At the HSE06 level, the (001) face of barite-type BaSeO4 (top layer O, then O and Ba, from the bulk band edges) shows an electron affinity of 2.3 eV.
According to r2SCAN, a missing titanium atom (v_Ti) in rutile TiO2 (P42/mnm, no. 136) (remark: sensitive to the host's soft mode) has a metastable E(1−/2−) - E_VBM of 0.56 eV, a metastable E(2−/3−) - E_VBM of 0.38 eV and a metastable E(3−/4−) - E_VBM of -0.36 eV.
At the r2SCAN level, the (210) surface of Cu3N (Pm-3m) (ending in Cu2N over Cu, from the bulk band edges) shows an electron affinity of 4.4 eV.
According to r2SCAN, the (011) surface of Na3SbO4 (P2/c) (ending in O over 2 Na, from the bulk band edges) has an electron affinity of 2.1 eV.
According to r2SCAN, a dilute Ga solute in NiPd3Si4 (P21/m) (remark: it replaces Si; with a chemical potential of 0.0 eV for the replaced atom) has a ΔH_sol (elemental solute reference) of -0.44 eV.
At the r2SCAN with HSE06 band edges level, hydrogen in an interstitial position (H_i) in ilmenite-type SnMgO3 (R-3, no. 148) (in the growth that favours it most) (remark: further charges may be stable) shows a formation energy at the VBM for charge state +1 of -1.99 eV and a formation energy at the VBM for charge state -1 of 6.76 eV.
According to r2SCAN+rVV10, the (111) face of inverse perovskite SnSr3O (top layer O, then Sr3Sn) has a vacuum work function of 3.7 eV.
According to r2SCAN+rVV10, PtCo2Se6 (C2/m, no. 12) has an E_exfol of 25.9 meV/Å^2, an exfoliation energy of 92 meV atom⁻¹, an exfoliation energy relative to a lower-energy bulk stacking of 33.1 meV/Å^2, a N(EF) of the monolayer of 0.37 per eV per atom and a monolayer WF of 5.60 eV.
At the HSE06 level, a missing copper atom (v_Cu) in Cu2CaS2 (P-3m1, no. 164) shows an E(0/1−) - E_VBM of 0.07 eV and an E_CBM - E(0/1−) of 2.35 eV.
At the HSE06 level, migration of the N_O–v_O pair in corundum Al2O3 (charge state +1) shows a migration barrier for 3D diffusion of 2.57 eV and an energy at the top of the highest solute-atom jump of 1.74 eV.
According to DD-RSH-CAM, tin replacing bismuth (Sn_Bi) in Bi3AcS6 (P21/m, no. 11) (site 2e at 0.06 0.25 0.16) (remark: further charges may be stable) has an E(1+/1−) - E_VBM of 1.16 eV and an E_CBM - E(1+/1−) of 0.94 eV.
According to HSE06, interstitial fluorine (F_i) diffusion in diamond-cubic Ge (charge state -1) (remark: not checked against measurements) has an activation energy for 3D migration of 0.66 eV.